Within DFT-r2SCAN, AlTi<sub>3</sub>Zn in No. 63 is found to have an elastic constant C<sub>44</sub> of 98.4 GPa, an elastic constant C<sub>55</sub> of 92.6 GPa and an elastic constant C<sub>66</sub> of 98.1 GPa.
Within DFT-r2SCAN, CaLaO<sub>4</sub> in No. 8 is found to have an elastic constant C<sub>11</sub> of 134 GPa, an elastic constant C<sub>12</sub> of 78.3 GPa, an elastic constant C<sub>13</sub> of 38.4 GPa, an elastic constant C<sub>22</sub> of 135 GPa, an elastic constant C<sub>23</sub> of 38.8 GPa and an elastic constant C<sub>33</sub> of 92.0 GPa.